Simulation summary

crystal; system; method; remark; result
hydrogenated amorphous silicon carbon nitride (SiCN:H) with 39 at.% H (model composition Si36N22C28H54); reaction Si-H + H2 → Si-H + H2 of one molecule with one Si-H bond, at one 1.49 Å bond picked as typical, with the attacked Si bonded to 1 H, 1 N and 2 C, and the leaving H to 1 Si, with the molecule beside it, before it reacts; r²SCAN+rVV10; the glass is a bond-switching model; "Bader charge of the attacked Si 2.83 e; Bader charge of the leaving H -0.67 e; Bader charge of the molecule's attacking H 0.00 e; Bader charge of the transferred H -0.01 e"
amorphous organosilica (SiCOH) with a quarter of its siloxane linkages replaced by Si-CH2-Si (represented by Si32C16O48H32); reaction Si-O + HCl → Si-Cl + H-O of one molecule with one Si-O bond, after reaction at a typical Si–O bond with length 1.63 Å and Si–O–Si angle 140°, attacked Si initially having 3 O and 1 C neighbors, leaving O having 2 Si; r²SCAN+rVV10; "the glass is a bond-switching model; the attacked bond doesn't fully break"; "Bader charge of the attacked Si 3.07 e; Bader charge of the leaving O -1.52 e; Bader charge of the molecule's Cl -0.77 e; Bader charge of the transferred H 0.67 e"
methylated silica glass (SiCOH) with three Si atoms for every two methyl groups (simulation cell Si27C18O45H54); reaction Si-CH3 + H2O → Si-OH + CH4 of one molecule with one Si-CH3 bond, at one 1.84 Å bond picked for a low product, with the attacked Si bonded to 3 O and 1 C, and the leaving C to 3 H and 1 Si at angles of 107°, 112° and 113° to the bond, with the molecule beside it, before it reacts; r²SCAN+rVV10; the glass is a bond-switching model; "Bader charge of the attacked Si 3.15 e; Bader charge of the leaving C -0.78 e; Bader charge of the molecule's O -1.23 e; Bader charge of the transferred H 0.62 e"
non-crystalline silicon oxycarbide containing 9 atom % C but no H (simulation cell Si42C10O64); reaction Si-O + HF → Si-F + H-O of one molecule with one Si-O bond, at the saddle point, for one site chosen for a low-lying TS (bond length 1.67 Å, attacked Si neighbors: 4 O, leaving O neighbors: 2 Si, Si–O–Si angle: 133°); r²SCAN+rVV10; the glass is a bond-switching model; "Bader charge of the attacked Si 3.26 e; Bader charge of the leaving O -1.55 e; Bader charge of the molecule's F -0.79 e; Bader charge of the transferred H 0.71 e"
amorphous hydrogenated silicon nitride (SiN:H) with 20 atomic percent hydrogen (simulation cell Si44N62H26); reaction Si-H + H2 → Si-H + H2 of one molecule with one Si-H bond, at one 1.47 Å bond picked as typical, with the attacked Si bonded to 1 H and 3 N, and the leaving H to 1 Si, before the molecule comes; r²SCAN+rVV10; the glass is a bond-switching model; "Bader charge of the attacked Si 2.97 e; Bader charge of the leaving H -0.68 e"
OSG (SiCOH) with one methyl group per three Si atoms (modeled as Si30C10O55H30); reaction Si-O + H2O → Si-OH + H-O of one molecule with one Si-O bond, TS, one representative site with initial d(Si–O) = 1.6 Å and ∠Si–O–Si = 164°, attacked Si neighbors 4 O, leaving O neighbors 2 Si; r²SCAN+rVV10; "the glass is a bond-switching model; a higher saddle may lie on the way"; "Bader charge of the attacked Si 3.27 e; Bader charge of the leaving O -1.54 e; Bader charge of the molecule's O -1.38 e; Bader charge of the transferred H 0.66 e"
H-containing amorphous SiOCN (11 at.% H, simulated as Si40O40N18C10H14); reaction Si-N + HF → Si-F + H-N of one molecule with one Si-N bond, at one 1.72 Å bond picked as typical, with the attacked Si bonded to 2 O and 2 N, and the leaving N to 3 Si at angles of 118° and 118° to the bond, at the transition state; r²SCAN+rVV10; "the glass is a bond-switching model; other bonds change too; the highest of 2 saddles; the attacked bond doesn't fully break"; "Bader charge of the attacked Si 3.20 e; Bader charge of the leaving N -2.06 e; Bader charge of the molecule's F -0.85 e; Bader charge of the transferred H 0.47 e"
methyl-terminated OSG (SiCOH) with Me/Si = 1.0 (Si22C22O33H66 cell); reaction Si-O + HCl → Si-Cl + H-O of one molecule with one Si-O bond, at one 1.65 Å bond picked for a low product, with the attacked Si bonded to 3 O and 1 C, and the leaving O to 2 Si at an angle of 128° to the bond, with the molecule beside it, before it reacts; r²SCAN+rVV10; the glass is a bond-switching model; "Bader charge of the attacked Si 3.14 e; Bader charge of the leaving O -1.64 e; Bader charge of the molecule's Cl -0.36 e; Bader charge of the transferred H 0.35 e"
amorphous hydrogenated silicon carbide (a-SiC:H) containing 42 at.% hydrogen (Si40C44H60 model); reaction Si-H + HF → Si-F + H2 of one molecule with one Si-H bond, at one 1.48 Å bond picked as typical, with the attacked Si bonded to 1 H and 3 C, and the leaving H to 1 Si, at the transition state; r²SCAN+rVV10; the glass is a bond-switching model; "Bader charge of the attacked Si 2.74 e; Bader charge of the leaving H -0.40 e; Bader charge of the molecule's F -0.78 e; Bader charge of the transferred H 0.34 e"
a-Si4O5N2; reaction Si-O + NH3 → Si-NH2 + H-O of one molecule with one Si-O bond, transition structure for one 1.61 Å bond taken as typical, between an attacked Si with 3 O and 1 N nearest neighbours and a leaving O with 2 Si at 131° to the bond; r²SCAN+rVV10; "a learned potential made the glass; the attacked bond doesn't fully break"; "Bader charge of the attacked Si 3.21 e; Bader charge of the leaving O -1.55 e; Bader charge of the molecule's N -1.60 e; Bader charge of the transferred H 0.65 e"
Si-rich a-SiN:H with 13 at.% H (Si52N56H16 model); reaction Si-N + HF → Si-F + H-N of one molecule with one Si-N bond, in the product state for one representative 1.75 Å Si–N bond, attacked Si initially coordinated by 4 N, leaving N by 3 Si at 118° and 127° to that bond; r²SCAN+rVV10; "the glass is a bond-switching model; the attacked bond doesn't fully break"; "Bader charge of the attacked Si 3.12 e; Bader charge of the leaving N -2.00 e; Bader charge of the molecule's F -0.88 e; Bader charge of the transferred H 0.44 e"
phosphosilicate glass (P/Si molar ratio 0.125, simulated as Si32P4O74); reaction Si-O + NH3 → Si-NH2 + H-O of one molecule with one Si-O bond, at one 1.65 Å bond picked for a low transition state, with the attacked Si bonded to 4 O, and the leaving O to 1 P and 1 Si at an angle of 153° to the bond, in the product; r²SCAN+rVV10; the glass is a bond-switching model; "Bader charge of the attacked Si 3.23 e; Bader charge of the leaving O -1.46 e; Bader charge of the molecule's N -1.68 e; Bader charge of the transferred H 0.68 e"